Computed values

Compound, Symmetry, System, Theory, DOS within ~0.4 eV of EF [states/eV per atom]
B2 CoGa, Pm-3m, "Re substituting for Co, 1 in 16", optPBE-vdW, 0.543
trigonal Ni2AgCuAl6, "P3m1, trigonal", "neutral vacancy on the Ni sublattice (V_Ni) (site 1 of 2), 40-atom cell", LDA, 0.225